DFT results

formula  symmetry  theory  result
VCrAl  C2/m, monoclinic  r²SCAN shifted to the HSE06 gap  refractive index at 589 nm (along b) 4.78; refractive index at 589 nm (at 40° from a) 5.47; refractive index at 589 nm (at 22° from c) 6.25
LiAgUBr$_6$  Pnn2, orthorhombic  r²SCAN+U shifted to the HSE06 gap  refractive index at 589 nm (along a) 2.03; refractive index at 589 nm (along b) 2.03; refractive index at 589 nm (along c) 2.05